{"compound": "Ca2MgWO6", "space_group": "P21/c", "method": "r2SCAN", "E_f [eV/atom]": -3.0}
{"compound": "TiGaBr6", "space_group": "R-3, no. 148", "method": "r²SCAN+D3(BJ)", "E_f [eV/atom]": -1.3}